Simulation summary

A freestanding nanowire (growth direction [010], diameter 0.47 nm) of dinickel silicide (Pnma) (longitudinal transport at 300 K, one 6-atom Ni4Si2 unit per period) was studied in PBEsol on rescaled r²SCAN geometries (remark: not checked against measurements), where its ballistic conductance G with a rigid -0.2 eV shift of the Fermi level equals 3.93 G₀, its ballistic conductance G with a rigid -0.1 eV shift of the Fermi level equals 4.00 G₀, its ballistic conductance G with a rigid +0.1 eV shift of the Fermi level equals 4.00 G₀ and its ballistic conductance G with a rigid +0.2 eV shift of the Fermi level equals 4.00 G₀.
Within PBEsol, the (11-23) twin boundary in corundum Al2O3 (remark: from thin grains and few k-points, so it can be tenths of an eV off; the two grains' band edges are offset, which narrows the gap) is found to have an E_HO − E_VBM(bulk) of 0.79 eV and an E_LUL − E_CBM,bulk of -0.15 eV.
Within r2SCAN, Ga-substituted SiGe (F-43m, 1.56% Ga occupancy on the Si site, 3.7×10²⁰ cm⁻³) (chemically ordered alloy, periodic neutral impurities, r2SCAN lattice of the undoped host, spin-orbit coupling neglected) (remark: not checked against measurements) is found to have a free-hole density normalized to the dopant density (p/N_dop) of 1.
Within LC-ωPBE-D3(BJ)/SMD//B3LYP-D4, aqueous silicon–hydrogen bond oxidation in the Si(SiH3)2(OH)–H cluster model of Si with H2O2 as the oxidizer (reactants plus 3 explicit H2O, etchant conc. 1 M, multistep oxidative route) (remark: this method missed its lab check) is found to have a Gibbs energy of activation at 25 °C taken as the largest increase from the reactants or any preceding minimum of 150.3 kJ/mol and a log10 k (Eyring, per bond, k in s⁻¹, 25 °C, 1 M etchant) of -13.5.
*HCOO → *HCO + *O over Mo(111) was studied in RPBE//rev-vdW-DF2, where its E_a from the adsorbed reactant equals 0.83 eV.
An In atom (bonded to 6 O; 3.75 Å from the defect) at an O vacancy (charge 0; the missing O was bonded to 2 In and 2 Zn; nearest metals In at 1.3 Å, In at 1.8 Å, Zn at 2.3 Å, Zn at 2.7 Å and Ga at 3.5 Å) in amorphous mixed oxide of indium, gallium and zinc in the atomic proportions 2:1:1 was studied in LAK on r²SCAN geometries (remark: such values missed their lab check, which had only other elements; a learned potential made the glass; includes a lasting rearrangement of the glass), where its indium-115 quadrupolar coupling C_Q equals -303 MHz.
antiparallel 2L PtS2 at the AbC AcB → AbC BaC sliding midpoint (out-of-plane pressure of 4 GPa, stacking labeled bottom to top, anions in uppercase) was studied in r²SCAN+rVV10 (remark: not checked against measurements), where its energy (enthalpy) change on going from AbC AcB to this stacking equals 53.94 meV per unit cell and its van der Waals gap (distance between facing atomic planes) equals 2.647 angstrom.
the gas-phase reaction AlCl2(StBu) → AlCl2(SH) + Me2C=CH2 was studied in transition-state theory on CCSD(T)//PBE0-D3(BJ) (remark: not checked against measurements), where its base-10 logarithm of the high-pressure limiting rate constant (in s⁻¹) at 200 °C equals -9.4, its base-10 logarithm of the high-pressure limiting rate constant (in s⁻¹) at 300 °C equals -5.2 and its base-10 logarithm of the high-pressure limiting rate constant (in s⁻¹) at 400 °C equals -2.2.
the sublimation Ti2(C6H15NSi)2(NMe2)4(s) → Ti2(C6H15NSi)2(NMe2)4(g) (C6H15NSi has SMILES CC(C)(C)[Si](C)(C)[N-2]) (molecular crystal, SG P21/c, 2 f.u./primitive cell) was studied in r²SCAN-D4//rev-vdW-DF2 (remark: the same calculation in rev-vdW-DF2 missed its lab check on differences between like compounds), where its E_sub (no ZPE or thermal corrections) equals 132.9 kJ/mol, its Δ_subH at 298 K equals 129.9 kJ/mol and its D4 vdW part of the vibrationless sublimation energy equals 95.9 kJ/mol.
The reaction Si-Si + H2O → Si-OH + H-Si of one molecule with one Si-Si bond in hydrogenated amorphous silicon carbide (SiC:H) with 42% H (modelled as Si40C44H60) (at one 2.39 Å bond picked for a low transition state, with the attacked Si bonded to 2 C and 2 Si, and the leaving Si to 1 H, 2 C and 1 Si at angles of 98°, 116° and 116° to the bond) was studied in PBE0-D3(BJ) on r²SCAN+rVV10 geometries (remark: the same calculation in r2SCAN+rVV10 missed its lab check on reaction energies; the glass is a bond-switching model), where its energy change on reaction, starting from the free gas and the gas-free glass (negative when favoured) equals -0.62 eV.
A Si atom (in H4NSi3; bonded to H and N, and to 2 Ir of the surface) of reacted trisilylamine (split into H4NSi3 (on Ir and O) and 5 × H (on Ir)) on Ir(111), with a quarter layer of O in fcc hollows (2×2) (coverage 0.98 per nm²) was studied in r²SCAN+rVV10 (remark: other products may be lower), where its length of the Si–H bond equals 1.48 angstrom, its length of the Si–N bond equals 1.79 angstrom, its length of the shortest bond from silicon to surface iridium equals 2.34 angstrom, its longest Si–Ir bond length to the surface equals 2.35 angstrom and its vertical offset Δz from the highest non-H atom of the pre-adsorption surface equals 0.7 angstrom.
the gas-phase proton-transfer reaction In(CH3)3 + HCOOH → In(HCOO)(CH3)2 + CH4 was studied in PBE0-D3(BJ)//ωB97X-D3(BJ) (remark: the same calculation in ωB97M-V missed its lab check on activation energies), where its Δ‡H at 298 K (singlet PES, referenced to separated reactants) equals -34.8 kJ/mol.